AmCuF6 (Fm-3m) was studied in r²SCAN, where its effective valence band density of states (300 K) equals 2.1e+20 cm^-3, its splitting between the top valence band and the next same-spin band equals 0.41 eV and its separation of the valence-band edges of the two spin channels equals 0.92 eV.
Bi2MgRa2 (Ibam) was studied in r2SCAN+rVV10, where its hull distance equals 0.0 meV atom⁻¹, its E_coh equals 2.99 eV atom⁻¹, its ρ_calc equals 7.12 g/cm^3 and its formation energy E_f calculated with spin–orbit coupling (SOC) equals -0.923 eV atom⁻¹.
RhTi2Zr (P4/mmm) was studied in r²SCAN, where its elastic modulus c11 equals 175 GPa, its elastic modulus c12 equals 142 GPa, its elastic modulus c13 equals 101 GPa, its elastic modulus c33 equals 177 GPa, its elastic modulus c44 equals 75.3 GPa and its elastic modulus c66 equals 45.0 GPa.
Within HSE, TcNpBaO6 (P312) is found to have a theoretical min. direct gap of 2.42 eV.
NbInSr2O6 (C2/m) was studied in r²SCAN, where its elastic modulus c44 equals 53.4 GPa, its elastic modulus c55 equals 84.0 GPa, its elastic modulus c66 equals 56.8 GPa, its elastic modulus c15 equals -1.9 GPa, its elastic modulus c25 equals -10.4 GPa and its elastic modulus c35 equals -15.4 GPa.
Within r²SCAN, Co3La (R-3m) is found to have an average La Bader charge of 1.39 e and an average Co Bader charge of -0.46 e.
Sr2GeAsP (P2_1/m) was studied in r2SCAN+rVV10, where its Ge 4s orbital occupancy per atom equals 1.5, its mean energy of the filled germanium 4s states measured from the Fermi level equals -8.96 eV, its Ge 4p orbital occupancy per atom equals 3.0, its As 4s orbital occupancy per atom equals 1.7, its mean energy of the filled arsenic 4s states measured from the Fermi level equals -10.51 eV and its As 4p orbital occupancy per atom equals 4.4.
Pt3YO6 (Cmmm) was studied in r²SCAN, where its average atomic basin volume of yttrium from Bader analysis equals 12.0 Å3, its average atomic basin volume of platinum from Bader analysis equals 15.8 Å3 and its average atomic basin volume of oxygen from Bader analysis equals 10.6 Å3.
Within HSE, Rb5F6 (C2/m) is found to have a largest absolute integrated magnetization in any F atomic sphere of 0.18 μB.
Ti2CaO5 (Cmcm) was studied in r²SCAN, where its dE_g/dP equals -4.7 meV/GPa, its theoretical ∂Eg/∂(ln V) equals 0.41 eV, its theoretical derivative of the smallest direct gap with respect to ln V equals 0.35 eV and its hydrostatic bulk modulus equals 87.1 GPa.
K2Zn2CrSe4 (C2/m) was studied in r2SCAN+rVV10, where its average K Bader charge equals 0.81 e, its average Zn Bader charge equals 0.79 e, its average Cr Bader charge equals 1.08 e and its average Se Bader charge equals -1.07 e.
LiY2Ti2O5S2 (Immm) was studied in HSE, where its theoretical Eg (one spin channel) equals 2.82 eV.
Within r2SCAN+rVV10, Nb3SrSe6 (P6_3/mcm) is found to have a real part of the relative permittivity at 633 nm of 15 and an Im(ε) at 633 nm of 5.4.
Within r²SCAN, AlGaV4N2 (P-6m2) is found to have a ħω_p of 2.64 eV, an rms electron group velocity at EF of 2.36 ×10⁵ m/s, a figure of merit ρ0λ of 18.1 ×10⁻¹⁶ Ω m², a lowest Drude plasma frequency of 1.30 eV, a largest principal plasma frequency of 3.10 eV and a ρ0λ along the best axis of 13.7 ×10⁻¹⁶ Ω m².
Within r2SCAN+rVV10, C10H9NO4 (P-1) is found to have a K/G of 2.51, a speed of sound (longitudinal) of 3.98 km s⁻¹, a shear-wave speed cs of 2.03 km s⁻¹, a mean sound velocity vm of 2.27 km s⁻¹, a ΘD of 324 K and a minimum lattice thermal conductivity of 1.0 W/m·K.
Within r²SCAN, PtPd2Y3 (P2_1/m) is found to have a shortest Pd–Pd distance of 2.87 Å, a shortest Y–Pd distance of 2.87 Å, a shortest Pd–Pt distance of 2.91 Å and a shortest Y–Pt distance of 2.91 Å.